Calculated properties

Within RPBE on r2SCAN geometries, an added La atom in a-Ru₇₀Ta₃₀ (relaxed from the largest voids, site-averaged) (remark: the same calculation in r2SCAN missed its lab check; a learned potential made the glass; single hops understate the barrier to diffusion) is found to have an Em of the easiest single hop of 2.25 eV.

an added Mg atom in a-W₄N (relaxed from the largest voids, site-averaged) was studied in RPBE on r2SCAN geometries (remark: the same calculation in r2SCAN missed its lab check; a learned potential made the glass; other atoms move most in some hops; the glass settled further at some sites; single hops understate the barrier to diffusion), where its Em of the easiest single hop equals 1.16 eV and its E_sol at the TS of the minimum-barrier hop (vs. bulk Mg) equals 2.51 eV.